DFT results

| formula | symmetry | theory | result | expt. |
|---|---|---|---|---|
| RbNa2BO3 | Pmmn | HSE06 | calculated band-gap energy 4.85 eV | - |
| MgMn2(PO4)2 | P-1 | r2SCAN+U | average volume per atom 12.1 Å3/atom | - |
| V5Ir4Pt | P4/mmm | r2SCAN | B0 274 GPa | - |
| anhydrite-type NaClO4 | - | r2SCAN | per-atom electron population of the occupied Cl(3p) states 1.4; barycentre of the filled part of the Cl 3p band referenced to the valence band edge Ev -7.22 eV; per-atom electron population of the occupied O(2p) states 4.7; barycentre of the filled part of the O 2p band referenced to the valence band edge Ev -2.69 eV | - |
| CuIn5Se8 | F-43m | HSE06 | calculated band-gap energy 0.32 eV | CuIn5Se8 (phase not stated): optical gap 1.32 eV (ordered vacancy compound) |
| Mg4Cu3 | P6/mmm | r2SCAN | resistivity–mean free path product along the worst axis 13.6 ×10⁻¹⁶ Ω m² | - |
| HfPt8Cu2 | C2/m | r2SCAN | formation energy -0.46 eV per atom | - |
| SnBi | Fmmm | r2SCAN+rVV10 | formation energy 0.08 eV per atom | - |
| Sc2AgZn | Pmma | r2SCAN | shortest Sc–Zn bond length 2.85 Å; shortest Sc–Ag bond length 2.92 Å | - |
| Cs3SmF6 | C2/m | r2SCAN | formation energy -3.52 eV per atom | - |
| YSc2Pd2 | P4/mbm | r2SCAN | g(EF) 0.86 per eV per atom | - |
| TiFeRhGa | F-43m | r2SCAN | logarithmic derivative of the magnetic moment with respect to volume 9.04; bulk modulus 182 GPa | - |
| Ba2InZrO6 | Fm-3m | r2SCAN | CIELAB lightness L* 26; CIELAB red-green coordinate a* 2; colour coordinate b* -12; chroma C* 12 | - |
| NbNi2Rh | Pmmn | r2SCAN | orbital-resolved DOS at EF for Nb 4d (eV⁻¹ per Nb atom) 0.33; orbital-resolved DOS at EF for Ni 3d (eV⁻¹ per Ni atom) 0.27; orbital-resolved DOS at EF for Rh 4d (eV⁻¹ per Rh atom) 0.38 | - |
| PaRh2Pt | P4/mmm | r2SCAN | orbital-resolved DOS at EF for Pa 6d (eV⁻¹ per Pa atom) 0.17; orbital-resolved DOS at EF for Pa 5f (eV⁻¹ per Pa atom) 0.23; orbital-resolved DOS at EF for Rh 4d (eV⁻¹ per Rh atom) 0.98; orbital-resolved DOS at EF for Pt 5d (eV⁻¹ per Pt atom) 0.64 | - |
| LaRh2GaSi | P4/nmm | r2SCAN | volume-normalized absorption cross section of a small nanosphere in water (400–700 nm) 17 μm²/μm³; volume-normalized absorption cross section of a small nanosphere in water (700–1350 nm) 6.3 μm²/μm³ | - |
| Cs2NaCaCl5 | Cmc21 | HSE06 | calculated minimum direct energy gap 6.25 eV; calculated energy gap including spin-orbit interaction 6.20 eV | - |
| Ca2Ni3PdSn4 | P-4m2 | r2SCAN | formation energy -0.47 eV per atom | - |
| Ni2Zn2Al | Imma | r2SCAN | plasma frequency ωp 4.83 eV; root mean square (RMS) electron velocity on the Fermi surface 5.48 ×10⁵ m/s; product of resistivity and mean free path 13.1 ×10⁻¹⁶ Ω m²; smallest principal plasma frequency 3.52 eV; plasma frequency along the direction where it is highest 6.10 eV; electrical resistivity times electron mean free path (ρ·λ) for transport along the best axis 9.31 ×10⁻¹⁶ Ω m² | - |
| YHf2P3 | P-3m1 | r2SCAN | electronic density of states N(EF) with SO coupling 0.30 per eV per atom; E_coh with spin-orbit coupling 5.93 eV per atom | - |
| Ca2YAgTe4 | P2/m | r2SCAN+rVV10 | C44 24.8 GPa; C55 27.6 GPa; C66 26.2 GPa; C15 -8.7 GPa; C25 6.4 GPa; C35 0.9 GPa | - |
| MgTiO3 | P-1 | r2SCAN | C24 -6.2 GPa; C25 -12.5 GPa; C26 34.3 GPa; C34 -2.9 GPa; C35 1.6 GPa; C36 7.1 GPa | - |
| C20H14O4 | P-1 | r2SCAN+rVV10 | electron density-of-states effective mass 7.4 m0; conduction band effective density of states Nc at 300 K 5e+20 per cm³; spacing of the two lowest CBs 0.01 eV; effective mass of holes 33 m0; m*_DOS,h 9.6 m0; Nv at 300 K 7.4e+20 per cm³ | - |
| Zr6CoRh2 | Amm2 | r2SCAN | g(EF) 0.84 per eV per atom | - |
| Ba2LuSbO6 | Fm-3m | r2SCAN | main component Vzz of the EFG tensor at Ba 0.00 ×10²¹ V/m²; main component Vzz of the EFG tensor at Lu 0.00 ×10²¹ V/m²; main component Vzz of the EFG tensor at Sb 0.00 ×10²¹ V/m²; main component Vzz of the EFG tensor at O 7.14 ×10²¹ V/m²; EFG asymmetry (O) 0.00; magnitude of the O quadrupole coupling constant 4.42 MHz | - |
| BaPt2Cu | R-3m | r2SCAN | ε2 at 3 eV excluding the intraband (Drude) term 7.9; ε2 at 5 eV excluding the intraband (Drude) term 5.9 | - |
| RhNb3Te6 | P6322 | r2SCAN | resistivity–mean free path product along the worst axis 65.9 ×10⁻¹⁶ Ω m² | - |
| Sr3O2(PO4) | Cmc21 | HSE06 | maximum absolute local magnetic moment on O (atomic-sphere integration) 0.47 μB | - |
| Y6AuTe5 | C2/m | r2SCAN+rVV10 | volume-normalized absorption cross section of a small nanosphere in water (400–700 nm) 17 μm²/μm³; volume-normalized absorption cross section of a small nanosphere in water (700–1350 nm) 9.9 μm²/μm³ | - |
| HfRhPdSn | F-43m | r2SCAN | CIELAB lightness L* 71; CIELAB red-green coordinate a* 0.00; colour coordinate b* -5; chroma C* 5 | - |
| ZnRh2Te4 | Fd-3m | r2SCAN+rVV10 | electronic density of states N(EF) with SO coupling 0.22 per eV per atom | - |
| ZrPt2Cu | P4/mmm | r2SCAN | formation energy -0.84 eV per atom | - |